Relaxed structures from a DFT study of these cases:
- GaCl3 adsorbed on a full inhibitor layer of aniline (bound by aniline → C6H6N* + ½ H2; 4.5 per nm²) on bare TiN(100)
- the reaction GaCl3 → GaCl2* + Cl* at a full inhibitor layer of aniline (bound by aniline → C6H6N* + ½ H2; 4.5 per nm²) on bare TiN(100)
- the reaction [C6H6N]* + GaCl3 → Cl* + [C6H6N]GaCl2 at a full inhibitor layer of aniline (bound by aniline → C6H6N* + ½ H2; 4.5 per nm²) on bare TiN(100)
- GaCl3 adsorbed on a full inhibitor layer of aniline (bound by aniline → C6H6N* + ½ H2; 4.5 per nm²), less one molecule per cell, on bare TiN(100)
- the reaction GaCl3 → GaCl2* + Cl* at a full inhibitor layer of aniline (bound by aniline → C6H6N* + ½ H2; 4.5 per nm²), less one molecule per cell, on bare TiN(100)

They can include metastable forms and reference structures, such as a clean host or a free molecule. Learned potentials proposed many of the starting structures, and made any amorphous part.

A slab (C42Cl3GaH42N87Ti80), relaxed in r2SCAN+rVV10 with the first 80 atoms held:
255
Lattice="13.3585 0 0 0 13.3585 0 0 0 27.5" pbc="T T F"
N 0 0 6
N 6.679 0 6
Ti 4.676 0.668 6
Ti 11.355 0.668 6
N 2.672 1.336 6
N 9.351 1.336 6
Ti 0.668 2.004 6
Ti 7.347 2.004 6
N 5.343 2.672 6
N 12.023 2.672 6
Ti 3.34 3.34 6
Ti 10.019 3.34 6
N 1.336 4.008 6
N 8.015 4.008 6
Ti 6.011 4.676 6
Ti 12.691 4.676 6
N 4.008 5.343 6
N 10.687 5.343 6
Ti 2.004 6.011 6
Ti 8.683 6.011 6
N 0 6.679 6
N 6.679 6.679 6
Ti 4.676 7.347 6
Ti 11.355 7.347 6
N 2.672 8.015 6
N 9.351 8.015 6
Ti 0.668 8.683 6
Ti 7.347 8.683 6
N 5.343 9.351 6
N 12.023 9.351 6
Ti 3.34 10.019 6
Ti 10.019 10.019 6
N 1.336 10.687 6
N 8.015 10.687 6
Ti 6.011 11.355 6
Ti 12.691 11.355 6
N 4.008 12.023 6
N 10.687 12.023 6
Ti 2.004 12.691 6
Ti 8.683 12.691 6
Ti 0 0 8.112
Ti 6.679 0 8.112
N 4.676 0.668 8.112
N 11.355 0.668 8.112
Ti 2.672 1.336 8.112
Ti 9.351 1.336 8.112
N 0.668 2.004 8.112
N 7.347 2.004 8.112
Ti 5.343 2.672 8.112
Ti 12.023 2.672 8.112
N 3.34 3.34 8.112
N 10.019 3.34 8.112
Ti 1.336 4.008 8.112
Ti 8.015 4.008 8.112
N 6.011 4.676 8.112
N 12.691 4.676 8.112
Ti 4.008 5.343 8.112
Ti 10.687 5.343 8.112
N 2.004 6.011 8.112
N 8.683 6.011 8.112
Ti 0 6.679 8.112
Ti 6.679 6.679 8.112
N 4.676 7.347 8.112
N 11.355 7.347 8.112
Ti 2.672 8.015 8.112
Ti 9.351 8.015 8.112
N 0.668 8.683 8.112
N 7.347 8.683 8.112
Ti 5.343 9.351 8.112
Ti 12.023 9.351 8.112
N 3.34 10.019 8.112
N 10.019 10.019 8.112
Ti 1.336 10.687 8.112
Ti 8.015 10.687 8.112
N 6.011 11.355 8.112
N 12.691 11.355 8.112
Ti 4.008 12.023 8.112
Ti 10.687 12.023 8.112
N 2.004 12.691 8.112
N 8.683 12.691 8.112
Ti 11.366 0.635 10.232
Ti 4.693 0.653 10.226
N 2.676 1.328 10.246
N 9.355 1.328 10.242
Ti 0.679 2.019 10.225
Ti 7.351 1.998 10.23
N 5.339 2.678 10.239
N 12.017 2.675 10.243
Ti 3.312 3.346 10.222
Ti 9.99 3.354 10.223
Ti 6.059 4.689 10.226
Ti 12.732 4.693 10.223
N 4.008 5.343 10.245
Ti 1.959 6.003 10.216
Ti 8.64 5.999 10.219
Ti 4.705 7.331 10.218
Ti 11.389 7.352 10.232
N 2.674 8.009 10.239
N 9.361 8.011 10.243
Ti 0.653 8.689 10.24
Ti 7.352 8.685 10.227
N 5.339 9.359 10.239
Ti 3.312 10.033 10.216
Ti 10.013 10.049 10.235
Ti 12.712 11.34 10.244
Ti 6.053 11.37 10.228
N 4.008 12.023 10.246
N 10.688 12.022 10.244
Ti 1.965 12.686 10.231
Ti 8.651 12.673 10.223
N 6.678 0.006 10.256
N 13.354 0.004 10.259
N 1.339 4.006 10.25
N 8.018 3.999 10.253
N 10.688 5.349 10.25
N 6.679 6.687 10.256
N 13.357 6.688 10.259
N 12.015 9.356 10.264
N 1.336 10.683 10.254
N 8.019 10.679 10.255
Ti 9.35 1.347 12.233
Ti 5.355 2.659 12.217
Ti 12.036 2.661 12.224
Ti 4.003 5.348 12.233
Ti 10.678 5.341 12.238
Ti 2.664 8.02 12.224
Ti 9.346 8.018 12.226
Ti 5.348 9.341 12.219
Ti 4 12.035 12.238
N 4.652 0.67 12.328
N 11.333 0.685 12.324
Ti 2.655 1.345 12.266
N 0.668 2.009 12.314
N 7.349 2.002 12.331
N 3.369 3.341 12.315
N 10.036 3.335 12.341
N 6.003 4.679 12.326
N 12.685 4.676 12.329
N 2.022 6.013 12.324
N 8.693 6.018 12.325
N 4.645 7.348 12.319
N 11.33 7.337 12.329
N 0.686 8.68 12.336
N 7.348 8.679 12.328
N 3.367 10.008 12.316
N 10.013 10.009 12.304
N 6.005 11.357 12.338
N 12.7 11.364 12.305
Ti 10.651 12.044 12.329
N 2.01 12.702 12.337
N 8.684 12.691 12.326
Ti 13.345 -0.001 12.382
Ti 12.041 9.352 12.379
Ti 1.373 3.999 12.533
Ti 8.042 4.002 12.536
Ti 13.34 6.646 12.544
Ti 6.645 6.672 12.519
Ti 1.392 10.695 12.545
Ti 6.661 13.343 12.533
Ti 8.03 10.661 12.569
H 3.272 1.957 14.296
H 2.962 8.456 14.43
N 6.614 0.142 14.496
H 9.559 1.838 14.515
N 1.436 3.921 14.479
N 8.038 4.057 14.487
H 4.985 4.606 14.544
N 13.302 6.712 14.493
N 6.524 6.817 14.483
H 9.354 8.251 14.461
N 8.071 10.622 14.519
N 1.56 10.766 14.48
H 11.741 4.521 14.613
H 5.253 11.188 14.621
Cl 13.134 0.088 14.809
H 7.158 0.955 14.784
H 7.61 4.936 14.776
H 0.508 7.513 14.778
H 7.114 7.587 14.8
Cl 11.999 9.503 14.796
H 7.734 11.528 14.846
H 1.146 11.639 14.813
H 0.973 4.723 14.902
Ga 11.133 11.793 14.974
C 2.583 1.876 15.139
C 1.697 2.941 15.405
C 9.002 8.565 15.441
C 2.524 8.725 15.391
C 9.128 2.121 15.476
C 5.049 5.145 15.486
C 11.823 5.078 15.542
C 1.84 9.946 15.536
C 8.361 3.295 15.579
C 12.62 6.237 15.59
C 5.833 6.313 15.564
C 8.368 9.809 15.592
C 5.296 11.737 15.556
C 5.992 12.961 15.603
H 3.456 0.045 15.827
C 2.777 0.854 16.06
H 3.289 6.96 16.321
H 9.816 6.813 16.357
H 10.091 0.501 16.497
H 3.893 3.684 16.54
C 9.314 7.759 16.523
C 2.78 7.901 16.477
C 9.475 1.383 16.596
H 10.694 3.642 16.648
C 4.463 4.601 16.622
C 1.087 2.972 16.674
C 11.248 4.567 16.699
H 4.262 10.221 16.653
C 4.754 11.183 16.707
C 6.074 0.261 16.846
C 5.952 6.934 16.825
C 12.751 6.889 16.833
C 1.441 10.309 16.84
H 6.584 1.217 16.899
C 7.96 3.69 16.875
H 0.435 3.802 16.919
H 13.324 7.806 16.881
H 6.523 7.852 16.905
C 8.073 10.215 16.91
H 7.384 4.601 16.988
H 0.894 11.236 16.975
H 7.612 11.183 17.07
Cl 11.228 11.748 17.191
C 2.116 0.872 17.279
C 1.29 1.951 17.585
C 9.008 8.177 17.811
C 2.391 8.285 17.755
C 9.068 1.785 17.862
C 4.624 5.207 17.864
C 11.413 5.205 17.921
C 1.723 9.498 17.923
C 4.858 11.839 17.928
H 2.264 0.066 17.987
C 8.311 2.948 17.988
C 5.369 6.381 17.951
C 12.162 6.379 17.974
C 8.392 9.413 17.992
C 5.516 13.066 17.984
H 0.786 1.993 18.544
H 2.594 7.638 18.599
H 9.345 1.198 18.729
H 4.17 4.769 18.744
H 9.259 7.551 18.658
H 10.963 4.789 18.814
H 4.431 11.397 18.82
H 5.594 0.243 18.923
H 5.492 6.881 18.905
H 12.287 6.908 18.913
H 1.4 9.807 18.911
H 7.988 3.286 18.967
H 8.164 9.766 18.991
